DFT results

crystal  space group  system  theory  remark  surface energy per unit area [J m-2]
SnTi2  #194  (10-10) surface plane  r²SCAN  -  1.68
TlAu5  #191  (11-21) surface plane  r²SCAN  -  0.71
AgSbTe  C2/m  (100) surface  r2SCAN+rVV10  -  0.29
BaSr7MnTi7O24  R3m  (10-11) surface  r²SCAN  may be polar  1.20
ordered Zr0.75Ti0.25Fe2  #160  (01-15) surface plane  r²SCAN  -  2.54
TaFeGe  Pnma  (101) surface, no spin  GGA-PBEsol  -  2.36
Ni2GeP  #57  (010) surface plane, NSP calculation  r²SCAN  -  1.25
AlCoSi  #62  (101) surface plane, NSP calculation  r²SCAN  -  1.51